Simulation summary

Ba6Sr2CaZn3 (Cmm2); BEEF-vdW; volume per atom: 45.4 Å³ per atom